Calculated properties

Crystal	Case	Theory	Remark	Result
amorphous In-Ga-Zn oxide (In:Ga:Zn = 1:3:6)	Ga atom (bonded to 4 O at 1.80 to 1.87 Å) (the 3rd highest in coupling of 4 such), defect-free, quenched sample 3	r2SCAN with semicore states	such values missed their lab check; a learned potential made the glass; the sign means little, as η is near 1	nuclear quadrupole coupling constant C_Q of ⁷¹Ga 13.3 MHz
low-density amorphous InGaZnO4 (5.53 g/cm³)	O atom (bonded to 1 In and 2 Zn at 1.84 to 2.11 Å), defect-free, quenched sample 3	r2SCAN with semicore states	such values missed their lab check; a learned potential made the glass	¹⁷O quadrupolar coupling constant C_Q 4.27 MHz
dissociative ionization of gaseous NH2OH into HONH + H⁺ + 2 e⁻ by electron impact	parent molecule: hydroxylamine	PBE0-D3(BJ)//ωB97X-D3(BJ)	-	Eth (thermochemical, 0 K) 17.04 eV
monoclinic β-Ga2O3 (C2/m) with 1.67% of the Ga atoms replaced by Mo (6.3×10²⁰ cm⁻³)	periodic array of neutral dopants, site beside 6 O, at the undoped r2SCAN lattice, no spin-orbit coupling	LAK on r2SCAN geometries	not checked against measurements	mean energy of the minority-spin Mo d level in the conduction band (above the valence band edge) 5.74 eV; bottom of the minority-spin Mo d level in the conduction band (above the valence band edge) 5.41 eV; top of the minority-spin Mo d level in the conduction band (above the valence band edge) 5.98 eV; occupancy f of the Mo-d level in the CB (minority spin) 0.0 %; share on Mo of the minority-spin Mo d level in the conduction band 61 %
reaction Sc(Me-amd)* → Sc* + Me-amd* on Al/Sc-terminated Al3Sc(111)	Me-amd: N,N'-dimethylacetamidinate	harmonic transition-state theory on RPBE//rev-vdW-DF2	-	200 °C forward rate constant, log10(k/s⁻¹) -10.5; 300 °C forward rate constant, log10(k/s⁻¹) -6.6; 400 °C forward rate constant, log10(k/s⁻¹) -3.9; log10 kb (s⁻¹ per site, unit coverages) at 300 °C 10.5
aqueous cleavage of the Si-N bond of Si(OH)3-NH2 (a cluster model of silicon nitride) by NH2OH (by its O)	3 further explicit waters, etchant at 1 mol/L, associative path	PBE0-D3(BJ)/SMD//B3LYP-D4	this method missed its lab check; the change with temperature is unreliable; ωB97M-V's Si-N barriers are far below those from measured etch rates	log10 k (Eyring, per bond, k in s⁻¹, 80 °C, 1 M etchant) 4.3
a 3-atom Ir cluster on bare ZrN(100)	unreacted with the surface	r2SCAN+rVV10	this method missed its lab check; the program warned about an electronic state	energy of the heaped or upright form less the flat-lying form -0.22 eV
N dangling bond (back-bonded to two Si atoms) with added H near the Si2N2O/Si(001) interface	4.6 Å into the amorphous Si2N2O from interface 1	r2SCAN	one site in one model; a lower structure may be missing; not checked against measurements	H binding energy with respect to the isolated atom, Fermi energy at the valence-band edge of Si (positive if binding is favourable) 4.04 eV; Eb vs. free H atom (EF at Si midgap, positive if bound) 3.66 eV; BE relative to gas-phase atomic H (EC − EF = 0 in Si, positive = favorable binding) 3.28 eV